DFT results

compound  system  method  remark  result
complex formed between AlF₃ and CH₃ prior to the gas-phase abstraction yielding AlF₂ and CH₃F  multiplicity: doublet  ωB97X-D3(BJ)  -  ΔS(298 K, 1 bar) relative to separated reactants -116.8 J/(mol K); r_Al–C (extra reactant–reactant bond) 2.35 Å; Mayer bond order of the extra aluminum–carbon bond connecting the two reactant fragments 0.44; overall charge on the first reactant's atoms by Hirshfeld (stockholder) partitioning -0.24 e; net unpaired spin population on the atoms from the first reactant 0.19
product complex of the gas-phase abstraction Co(tmeda)Cl2 + SiH3 → Co(tmeda)Cl + SiH3Cl  triplet; tmeda: tetramethylethylenediamine  ωB97X-D3(BJ)  spin-contaminated  ΔS(298 K, 1 bar) relative to separated reactants -160.8 J/(mol K); r_Co–Si (extra reactant–reactant bond) 2.31 Å; Mayer bond order of the extra cobalt–silicon bond connecting the two reactant fragments 0.61; r_Co–H (extra reactant–reactant bond) 1.61 Å; Mayer bond order of the extra cobalt–hydrogen bond connecting the two reactant fragments 0.40; overall charge on the first reactant's atoms by Hirshfeld (stockholder) partitioning -0.07 e